Computed values

tetragonal Li2CdGeO4 (I-42m, no. 121), face: (0 0 1); r2SCAN; average surface energy of the equilibrium crystal shape 1.01 J m⁻²; percentage area of the main crystallographic form in the equilibrium habit 68 %; Wulff shape flatness 1.15; elongation ratio of the Wulff shape 1; sphericity of the equilibrium crystal shape 0.92; formation energy of a 5-nanometer particle -1.825 eV per atom
cubic MgVPt6 (Fm-3m, no. 225); r2SCAN; average surface energy of the equilibrium crystal shape 1.98 J m⁻²; percentage area of the main crystallographic form in the equilibrium habit 58 %; Wulff shape flatness 1; elongation ratio of the Wulff shape 1; sphericity of the equilibrium crystal shape 0.94; formation energy of a 5-nanometer particle -0.366 eV per atom
orthorhombic Sr2Pt2Al (Immm, no. 71); PBEsol; average surface energy of the equilibrium crystal shape 0.82 J m⁻²; percentage area of the main crystallographic form in the equilibrium habit 32 %; Wulff shape flatness 1.34; elongation ratio of the Wulff shape 1.06; sphericity of the equilibrium crystal shape 0.93; formation energy of a 5-nanometer particle -0.685 eV per atom
tetragonal RbBa2HfTaO7 (P4/mmm, no. 123); r2SCAN; average surface energy of the equilibrium crystal shape 0.51 J m⁻²; percentage area of the main crystallographic form in the equilibrium habit 65 %; Wulff shape flatness 3.44; elongation ratio of the Wulff shape 1; sphericity of the equilibrium crystal shape 0.70; formation energy of a 5-nanometer particle -3.133 eV per atom
rhombohedral HfMo6S14Br6Cl6 (R-3m, no. 166); r²SCAN+D4; average surface energy of the equilibrium crystal shape 0.16 J m⁻²; percentage area of the main crystallographic form in the equilibrium habit 51 %; Wulff shape flatness 1.9; elongation ratio of the Wulff shape 1; formation energy of a 5-nanometer particle -0.896 eV per atom
hexagonal Ti4AlPbC2 (P63/mmc, no. 194), face: (0 0 1); r2SCAN; average surface energy of the equilibrium crystal shape 1.55 J m⁻²; percentage area of the main crystallographic form in the equilibrium habit 40 %; Wulff shape flatness 1.29; elongation ratio of the Wulff shape 1; formation energy of a 5-nanometer particle -0.516 eV per atom; contribution of {0001} to the surface area of the equilibrium crystal shape (ECS) 34 %
rhombohedral Sn4As3 (R-3m, no. 166); r²SCAN+rVV10; average surface energy of the equilibrium crystal shape 0.58 J m⁻²; percentage area of the main crystallographic form in the equilibrium habit 26 %; Wulff shape flatness 1.12; elongation ratio of the Wulff shape 1; sphericity of the equilibrium crystal shape 0.95; formation energy of a 5-nanometer particle 0.026 eV per atom
tetragonal Ba4Nb12O19 (I4/mmm, no. 139); r2SCAN; average surface energy of the equilibrium crystal shape 0.96 J m⁻²; percentage area of the main crystallographic form in the equilibrium habit 53 %; Wulff shape flatness 2.21; elongation ratio of the Wulff shape 1; formation energy of a 5-nanometer particle -2.547 eV per atom
trigonal Sr5Ir2O9 (P321, no. 150); r2SCAN; average surface energy of the equilibrium crystal shape 0.94 J m⁻²; percentage area of the main crystallographic form in the equilibrium habit 60 %; Wulff shape flatness 1; elongation ratio of the Wulff shape 1.82; sphericity of the equilibrium crystal shape 0.89; formation energy of a 5-nanometer particle -2.166 eV per atom
monoclinic InGaO3 (C2/m); r2SCAN; average surface energy of the equilibrium crystal shape 0.95 J m⁻²; percentage area of the main crystallographic form in the equilibrium habit 47 %; Wulff shape flatness 1.92; elongation ratio of the Wulff shape 1.25; sphericity of the equilibrium crystal shape 0.81; formation energy of a 5-nanometer particle -1.862 eV per atom
tetragonal NaLiLa7Co4Zn4B4 (I4mm, no. 107); r²SCAN+rVV10; average surface energy of the equilibrium crystal shape 0.65 J m⁻²; percentage area of the main crystallographic form in the equilibrium habit 65 %; Wulff shape flatness 3.88; elongation ratio of the Wulff shape 1
NaMo3Se3 (P63/m); r²SCAN+rVV10; average surface energy of the equilibrium crystal shape 0.40 J m⁻²; percentage area of the main crystallographic form in the equilibrium habit 85 %; Wulff shape flatness 1; elongation ratio of the Wulff shape 4.44; sphericity of the equilibrium crystal shape 0.73; formation energy of a 5-nanometer particle -0.654 eV per atom
cubic Rb3BiO3 (P213, no. 198); r2SCAN; average surface energy of the equilibrium crystal shape 0.30 J m⁻²; Wulff shape flatness 1; elongation ratio of the Wulff shape 1; sphericity of the equilibrium crystal shape 0.94; formation energy of a 5-nanometer particle -1.416 eV per atom
orthorhombic ZnMo2O4 (Pbcm, no. 57); r²SCAN+U; average surface energy of the equilibrium crystal shape 1.43 J m⁻²; percentage area of the main crystallographic form in the equilibrium habit 27 %; Wulff shape flatness 1.08; elongation ratio of the Wulff shape 1.07; sphericity of the equilibrium crystal shape 0.92; formation energy of a 5-nanometer particle -1.660 eV per atom
Na2Tb3Mg2B4 (P-3m1); r²SCAN+rVV10 (remark: with most of the surface rearranged); average surface energy of the equilibrium crystal shape 0.74 J m⁻²; percentage area of the main crystallographic form in the equilibrium habit 48 %; Wulff shape flatness 2.17; elongation ratio of the Wulff shape 1; sphericity of the equilibrium crystal shape 0.84; formation energy of a 5-nanometer particle -0.196 eV per atom
ScTaC2 (Fd-3m); r2SCAN; average surface energy of the equilibrium crystal shape 1.62 J m⁻²; Wulff shape flatness 1; elongation ratio of the Wulff shape 1; formation energy of a 5-nanometer particle -0.652 eV per atom
orthorhombic Nb3Mo2In2B5 (Cmcm, no. 63); r²SCAN+rVV10; average surface energy of the equilibrium crystal shape 1.52 J m⁻²; percentage area of the main crystallographic form in the equilibrium habit 59 %; Wulff shape flatness 2.85; elongation ratio of the Wulff shape 1.09; sphericity of the equilibrium crystal shape 0.75; formation energy of a 5-nanometer particle -0.388 eV per atom
tetragonal CsTa25Te6Se4 (P4, no. 75); r²SCAN+rVV10; average surface energy of the equilibrium crystal shape 0.42 J m⁻²; percentage area of the main crystallographic form in the equilibrium habit 79 %; Wulff shape flatness 7.37; elongation ratio of the Wulff shape 1; sphericity of the equilibrium crystal shape 0.51; formation energy of a 5-nanometer particle -0.176 eV per atom
orthorhombic Sb2Te3 (Pmma, no. 51); r²SCAN+D4; average surface energy of the equilibrium crystal shape 0.24 J m⁻²; percentage area of the main crystallographic form in the equilibrium habit 34 %; Wulff shape flatness 1.68; elongation ratio of the Wulff shape 1.58; sphericity of the equilibrium crystal shape 0.84; formation energy of a 5-nanometer particle -0.024 eV per atom
Td-WTe2; r²SCAN+rVV10; average surface energy of the equilibrium crystal shape 0.37 J m⁻²; percentage area of the main crystallographic form in the equilibrium habit 65 %; Wulff shape flatness 3.69; elongation ratio of the Wulff shape 1.11; sphericity of the equilibrium crystal shape 0.69; formation energy of a 5-nanometer particle -0.010 eV per atom
tetragonal Pt4Al (P4/m, no. 83); PBEsol; average surface energy of the equilibrium crystal shape 1.92 J m⁻²; Wulff shape flatness 1.02; elongation ratio of the Wulff shape 1; sphericity of the equilibrium crystal shape 0.92; formation energy of a 5-nanometer particle -0.314 eV per atom
monoclinic Rb2ThO3 (C2/m, no. 12); r²SCAN+rVV10; average surface energy of the equilibrium crystal shape 0.63 J m⁻²; percentage area of the main crystallographic form in the equilibrium habit 49 %; Wulff shape flatness 1.13; elongation ratio of the Wulff shape 1.01; sphericity of the equilibrium crystal shape 0.88; formation energy of a 5-nanometer particle -2.689 eV per atom
tetragonal KSr2Nb3Ru8Sn5 (P4/mmm, no. 123); r2SCAN; average surface energy of the equilibrium crystal shape 0.44 J m⁻²; percentage area of the main crystallographic form in the equilibrium habit 78 %; Wulff shape flatness 6.75; elongation ratio of the Wulff shape 1; sphericity of the equilibrium crystal shape 0.53; formation energy of a 5-nanometer particle -0.239 eV per atom
orthorhombic CsZr8Si8Sb4Te4 (Cmmm, no. 65); r²SCAN+rVV10; average surface energy of the equilibrium crystal shape 0.65 J m⁻²; percentage area of the main crystallographic form in the equilibrium habit 63 %; Wulff shape flatness 3.57; elongation ratio of the Wulff shape 1.04; sphericity of the equilibrium crystal shape 0.71; formation energy of a 5-nanometer particle -0.673 eV per atom
TaV4W17SnAs (I4mm); r2SCAN; average surface energy of the equilibrium crystal shape 0.81 J m⁻²; percentage area of the main crystallographic form in the equilibrium habit 82 %; Wulff shape flatness 8.67; elongation ratio of the Wulff shape 1; sphericity of the equilibrium crystal shape 0.47
tetragonal CsInS2 (I4/mcm, no. 140); r²SCAN+rVV10; average surface energy of the equilibrium crystal shape 0.35 J m⁻²; percentage area of the main crystallographic form in the equilibrium habit 42 %; Wulff shape flatness 1; elongation ratio of the Wulff shape 1.83; sphericity of the equilibrium crystal shape 0.90; formation energy of a 5-nanometer particle -1.067 eV per atom
orthorhombic BiVO4; r2SCAN; average surface energy of the equilibrium crystal shape 0.44 J m⁻²; percentage area of the main crystallographic form in the equilibrium habit 37 %; Wulff shape flatness 1.31; elongation ratio of the Wulff shape 1.05; sphericity of the equilibrium crystal shape 0.89; formation energy of a 5-nanometer particle -2.059 eV per atom
Cs2Ba4Ag2Au21 (C2/m); r²SCAN+rVV10; average surface energy of the equilibrium crystal shape 0.35 J m⁻²; percentage area of the main crystallographic form in the equilibrium habit 70 %; Wulff shape flatness 4.88; elongation ratio of the Wulff shape 1; sphericity of the equilibrium crystal shape 0.63; formation energy of a 5-nanometer particle -0.281 eV per atom
tetragonal CsIr2As2 (I4/mmm, no. 139), face: (0 0 1); r2SCAN; average surface energy of the equilibrium crystal shape 0.58 J m⁻²; percentage area of the main crystallographic form in the equilibrium habit 48 %; Wulff shape flatness 2.44; elongation ratio of the Wulff shape 1; sphericity of the equilibrium crystal shape 0.82; formation energy of a 5-nanometer particle -0.441 eV per atom
orthorhombic Rb7Al6Si6 (Fmmm, no. 69); r²SCAN+rVV10; average surface energy of the equilibrium crystal shape 0.15 J m⁻²; percentage area of the main crystallographic form in the equilibrium habit 70 %; formation energy of a 5-nanometer particle -0.005 eV per atom
double perovskite Sr2CaWO6 (P21/c, no. 14); r2SCAN; average surface energy of the equilibrium crystal shape 1.16 J m⁻²; percentage area of the main crystallographic form in the equilibrium habit 21 %; Wulff shape flatness 1.01; elongation ratio of the Wulff shape 1.04; sphericity of the equilibrium crystal shape 0.95; formation energy of a 5-nanometer particle -2.932 eV per atom
orthorhombic MoB2O6 (Pmn21, no. 31); r2SCAN; average surface energy of the equilibrium crystal shape 0.34 J m⁻²; percentage area of the main crystallographic form in the equilibrium habit 50 %; Wulff shape flatness 1.85; formation energy of a 5-nanometer particle -2.252 eV per atom